First-principles data

HSE06 predicts that an adatom of N on free-standing monolayer ZrNCl (β) (remark: the same atoms are lower as another defect; not checked against measurements) has a binding energy of the free neutral atom to the sheet (positive if bound) of -0.22 eV.